Y4RhSb [P21/m]; DFT (r2SCAN); mean Bader charge (Y) 1.22 e; mean Bader charge (Rh) -2.85 e; mean Bader charge (Sb) -2.04 e
LiLa2ScS5 [Cmc21]; DFT (r2SCAN); mean Bader charge (Li) 0.87 e; mean Bader charge (La) 1.93 e; mean Bader charge (Sc) 1.86 e; mean Bader charge (S) -1.32 e
Ba5Al5Si [P-6m2]; DFT (r2SCAN); mean Bader charge (Ba) 1.07 e; mean Bader charge (Al) -0.65 e; mean Bader charge (Si) -2.13 e
MgHf2Pt3 [Imma]; DFT (r2SCAN); mean Bader charge (Mg) 1.61 e; mean Bader charge (Hf) 1.89 e; mean Bader charge (Pt) -1.80 e
CsCl5 [C2/m]; r²SCAN+rVV10; mean Bader charge (Cs) 0.90 e; mean Bader charge (Cl) -0.18 e
Nb3InBi5 [P6/mmm]; r²SCAN+rVV10; mean Bader charge (Nb) 0.59 e; mean Bader charge (In) 0.38 e; mean Bader charge (Bi) -0.43 e
ordered CaMg1.5Zn0.5 [R-3m]; DFT (r2SCAN); mean Bader charge (Ca) 1.25 e; mean Bader charge (Zn) -2.20 e
Ca3Ce2ThP6 [C2/m]; r²SCAN+rVV10; mean Bader charge (Ca) 1.45 e; mean Bader charge (Ce) 1.72 e; mean Bader charge (Th) 2.07 e; mean Bader charge (P) -1.65 e